Calculated properties

Q: What does r2SCAN+rVV10 give for TaS₃ (No. 12) (at T = 600 K)?
A: The median free path (heat carriers) is 22 nm, the median speed (heat carriers) is 2.2 km/s and the median lifetime (heat carriers) is 8.4 ps.